Computed values

ordered Sn₀.₂₅Ge₀.₇₅Se₀.₇₅Te₀.₂₅ (Pm, monoclinic), (001) plane strained biaxially by +2.4%
functional: PBE0@PBE
calculated smallest direct gap: 1.800 eV

Ti₂MoSe₂Te₄ (P3m1, trigonal)
functional: OFR2
calculated band gap: 0.00 eV

MoTi₅ZrN₇ (R3m, rhombohedral)
functional: AM05
remark: doubtful: it includes the strain energy of another functional's geometry
formation energy: -1.59 eV per atom

Ba2NiAg3Si2 (P3m1)
functional: r2SCAN+rVV10
formation energy: -0.19 eV per atom